First-principles data

compound; space group; functional; result
AlGa4ScN6; P3m1; GGA-PBEsol; "c13 89.48 GPa; c33 371.4 GPa; c44 34.83 GPa; isotropic Poisson ratio (VRH) 0.331; longitudinal sound velocity vl (polycrystalline) 7.249 km/s; transverse sound velocity vt of the polycrystalline aggregate 3.641 km/s"
InRh2Mg; P4/mmm; GGA-PBEsol; "c13 118.2 GPa; c33 235.9 GPa; c44 99.24 GPa; ħω_p (directional average) 5.341 eV; ωp (basal plane) 5.325 eV; ħω_p,c 5.374 eV"
AlIn2P2As; I-4m2; GGA-PBEsol; "c13 54.26 GPa; c33 95.68 GPa; c44 43.04 GPa; isotropic Poisson ratio (VRH) 0.292; Vickers hardness predicted by an empirical model 5.034 GPa; longitudinal sound velocity vl (polycrystalline) 5.046 km/s"
Al2Zn2Se5; P-3m1; rVV10; "c13 17.39 GPa; c33 62.63 GPa; c44 11.54 GPa; isotropic Poisson ratio (VRH) 0.297"
BeAg2GeS4; I-42m; GGA-PBEsol; "c13 64.20 GPa; c33 123.6 GPa; c44 34.41 GPa; isotropic Poisson ratio (VRH) 0.340; longitudinal sound velocity vl (polycrystalline) 4.883 km/s; transverse sound velocity vt of the polycrystalline aggregate 2.407 km/s"
CdPb2S2Se; P-3m1; GGA-PBEsol; "c13 50.73 GPa; c33 91.20 GPa; c44 32.81 GPa; isotropic Poisson ratio (VRH) 0.330; longitudinal sound velocity vl (polycrystalline) 3.582 km/s; transverse sound velocity vt of the polycrystalline aggregate 1.806 km/s"
Pb2CaS3; P-3m1; GGA-PBEsol; "c13 46.29 GPa; c33 93.55 GPa; c44 49.29 GPa; isotropic Poisson ratio (VRH) 0.265; longitudinal sound velocity vl (polycrystalline) 4.145 km/s; transverse sound velocity vt of the polycrystalline aggregate 2.345 km/s"
NbGaPb2O6; P4/mmm; GGA-PBEsol; "c13 116.0 GPa; c33 271.9 GPa; c44 88.25 GPa; isotropic Poisson ratio (VRH) 0.279; longitudinal sound velocity vl (polycrystalline) 5.819 km/s; transverse sound velocity vt of the polycrystalline aggregate 3.221 km/s"
NiIn2; P4/mmm; HSE; "c13 63.31 GPa; c33 160.1 GPa; c44 29.98 GPa; isotropic Poisson ratio (VRH) 0.305; longitudinal sound velocity vl (polycrystalline) 4.176 km/s; transverse sound velocity vt of the polycrystalline aggregate 2.213 km/s"
Zn2MgCdTe4; I-4; GGA-PBEsol; "c13 36.56 GPa; c33 56.90 GPa; c44 23.63 GPa; isotropic Poisson ratio (VRH) 0.326; longitudinal sound velocity vl (polycrystalline) 3.570 km/s; transverse sound velocity vt of the polycrystalline aggregate 1.814 km/s"
Nb2Mo; I4/mmm; GGA-PBEsol; "c13 142.0 GPa; c33 325.1 GPa; c44 42.12 GPa; ħω_p (directional average) 7.803 eV; ωp (basal plane) 8.128 eV; ħω_p,c 7.109 eV"
Ag2SrSe2; P-3m1; GGA-PBEsol; "c13 39.43 GPa; c33 86.31 GPa; c44 10.18 GPa; isotropic Poisson ratio (VRH) 0.363; longitudinal sound velocity vl (polycrystalline) 3.518 km/s; transverse sound velocity vt of the polycrystalline aggregate 1.629 km/s"